* CaNb2Rh3 (P4/mmm): r2SCAN ρλ product along the least favorable axis 35.5 ×10⁻¹⁶ Ω m²
* Ca3Al8 (Immm): r2SCAN ρλ product along the least favorable axis 50.4 ×10⁻¹⁶ Ω m²
* La2Pt3In5 (Cmc21): r2SCAN ρλ product along the least favorable axis 44.1 ×10⁻¹⁶ Ω m²
* Ti3AsN (Cmcm): r2SCAN ρλ product along the least favorable axis 33.0 ×10⁻¹⁶ Ω m²
* Pt5Cu3 (P1): r2SCAN ρλ product along the least favorable axis 15.6 ×10⁻¹⁶ Ω m²
* FePd6Au5 (Cmmm): r2SCAN ρλ product along the least favorable axis 18.0 ×10⁻¹⁶ Ω m², current spin polarization 46 %
* EuAs2O6 (P-31m): r2SCAN ρλ product along the least favorable axis 179 ×10⁻¹⁶ Ω m², current spin polarization -45 %
* BaIr4Ga6 (P-6m2): r2SCAN ρλ product along the least favorable axis 26.2 ×10⁻¹⁶ Ω m²
* CrNi4Ru (C2/m): r2SCAN ρλ product along the least favorable axis 13.9 ×10⁻¹⁶ Ω m²
* Ba3Pd2Sn3 (Cmcm): r2SCAN ρλ product along the least favorable axis 154 ×10⁻¹⁶ Ω m²
* Ba2PdPt4Ga3 (P-4m2): r2SCAN ρλ product along the least favorable axis 51.4 ×10⁻¹⁶ Ω m²
* Sc3Cu2Au (P4/mmm): r2SCAN ρλ product along the least favorable axis 15.8 ×10⁻¹⁶ Ω m²
* SmNiAs (P-6m2): r2SCAN ρλ product along the least favorable axis 19.4 ×10⁻¹⁶ Ω m²
* Sc6CoGa2 (P-62m): r2SCAN ρλ product along the least favorable axis 52.1 ×10⁻¹⁶ Ω m², current spin polarization 14 %
* Y2ZrN3 (I4/mmm): r2SCAN ρλ product along the least favorable axis 17.9 ×10⁻¹⁶ Ω m²
* MgZrPt2Zn2 (P-3m1): r2SCAN ρλ product along the least favorable axis 12.1 ×10⁻¹⁶ Ω m²
* BaNiRhSb2 (I-4m2): r2SCAN ρλ product along the least favorable axis 22.0 ×10⁻¹⁶ Ω m²
* ordered Sc2Sn0.5Ge0.5C (P-6m2): r2SCAN ρλ product along the least favorable axis 863 ×10⁻¹⁶ Ω m²
* Ag7AuF12 (Immm): r2SCAN ρλ product along the least favorable axis 224 ×10⁻¹⁶ Ω m², current spin polarization 91 %
* Cr6C3N (C2/m): r2SCAN ρλ product along the least favorable axis 30.1 ×10⁻¹⁶ Ω m²
* Cs2AlU3O12 (R-3m): r2SCAN ρλ product along the least favorable axis 81.7 ×10⁻¹⁶ Ω m²
* LaNiRhAs2 (P4/nmm): r2SCAN ρλ product along the least favorable axis 47.3 ×10⁻¹⁶ Ω m²
* Sc6Pd5Si (Cmmm): r2SCAN ρλ product along the least favorable axis 16.1 ×10⁻¹⁶ Ω m²
* Cu7Ag (C2/m): r2SCAN ρλ product along the least favorable axis 7.76 ×10⁻¹⁶ Ω m²